Compound	System	Functional	Remark	Quadrupole coupling C_Q of ¹⁷O [MHz]
underdense amorphous InGaZnO₄ of density 4.75 g/cm³	O atom (bonded to 1 In and 3 Zn; 3.35 Å from the defect) at interstitial H (charge +1; as a hydroxyl; nearest metals Zn at 2.5 Å, In at 2.6 Å, Zn at 2.6 Å, In at 2.8 Å and In at 3.0 Å)	HSE06 on r2SCAN geometries	such values missed their lab check; a learned potential made the glass	-3.20